DFT results

compound; symmetry; case; method; remark; result
bare Cu(111) surface; -; "reaction [Cl]* + Ru(EtCp)2 → EtCp* + [Cl]Ru(EtCp) (Ru(EtCp)2 = bis(ethylcyclopentadienyl)ruthenium) at a full inhibitor layer of trichloro(propyl)silane (bound by Si(nPr)Cl3 → SiC3H7Cl2* + Cl*; 2.0 per nm²), less one molecule per cell,, 1.48 nm² supercell"; rev-vdW-DF2//r²SCAN+rVV10; not checked against measurements; overall energy change of reaction from isolated reactants to isolated products 1.85 eV
the reaction CH* → C* + H* on Ir(211); -; -; harmonic transition-state theory on r²SCAN+rVV10//rev-vdW-DF2; the same calculation in rev-vdW-DF2 missed its lab check on barriers; "log10 k_fwd (s⁻¹) at 200 °C 4.9; log10 k_fwd (s⁻¹) at 300 °C 6.4; log10 k_fwd (s⁻¹) at 400 °C 7.5; base-10 logarithm of the per-site reverse rate constant in s⁻¹ at 300 °C and unit coverages 4.9"
C54 TiSi₂ (113) twin boundary with Si substituting for Ti; -; 1.4 solute atoms per nm², axes named a < b < c; PBEsol + Landauer transport; "the same calculation in r2SCAN missed its lab check on pure metals' clean boundaries; may not be converged"; "additional specific resistance due to the solute 0.37 fΩ m²; resistance–area product (RA) 2.02 fΩ m²; 1 − T̄ (T̄ = mean electron transmission probability) 54.9 %; area-normalised Landauer conductance, G/A 0.2711 ×10¹⁵ S/m²"
alpha-quartz SiO₂; P3₂21; interstitial nitrogen atom, μ_tot(q = -2) = 1 μB, μ_tot(q = -3) = 0 μB, q = -3 in a metastable atomic configuration; HSE06; "one charge is never the lowest (negative U); an unsure charge correction; one vibration describes it poorly; such barriers missed their lab check, and real ones can be far lower"; "classical barrier to electron trapping by the defect in charge state -2, from configuration-coordinate curves 0.34 eV; Marcus activation energy for electron capture by the defect in charge state -2 0.14 eV; Marcus barrier for valence-band hole capture by the -3 charge state 2.39 eV"